Simulation summary

formula, symmetry, case, theory, remark, result
SiGe, Pmma, "(100) surface, 9.9 Å film, hydrogen-capped", HSE03, -, ionization potential (IP) 4.84 eV
Au2Pb, I41/amd, "neutral Pb-on-Au antisite, under -0.8% of biaxial strain in the (001) plane, 24-atom cell, Pb-rich", DFT (LDA), doubtful: it includes the strain energy of another functional's geometry, formation enthalpy -0.15 eV
monoclinic ZrSn3Se7S, "Cm, No. 8", -, PET-MAD-S 1.6+D3(BJ) (machine-learned potential), -, bulk elastic modulus 35 GPa
tetragonal Sr3Hg2, "P4/mbm, No. 127", -, DFT-PBE, -, density of states N(E) averaged over approximately E_F ± 0.4 eV 0.866 states/eV per atom